We ran DD-PBE0 on HSE06 geometries on mercury substituting for zirconium in m-ZrO2 (charge -1, spin 1/2, about C1 symmetry, nucleus: Zr with 7 O at 2.01 to 2.33 Å, 4.67 Å from the atom with the most spin) (remark: this charge is never the stable one) and found that its quadrupole coupling eQVzz/h of ⁹¹Zr is 21.0 MHz and its net spin on the atom (in its Voronoi cell) is 0.004 electrons.
We ran DD-PBE0 on HSE06 geometries on a defect pair of a hydrogen interstitial defect and lanthanum substituting for hafnium in HfZrO4 [Pc, monoclinic] (polar orthorhombic phase, Hf and Zr in alternate (001) planes, charge -1, spin 1/2, about C1 symmetry, nucleus: Zr with 7 O at 2.07 to 2.30 Å, with the most spin) (remark: not checked against measurements; this charge is never the stable one) and found that its quadrupole coupling eQVzz/h of ⁹¹Zr is 37.9 MHz.